{"formula": "Al2DyLa5", "sg": "Amm2", "xc": "DFT-r2SCAN", "density [g/cm³]": 6.26, "energy above competing phases [meV/atom]": 20, "states at Fermi level [per eV per atom]": 1.14}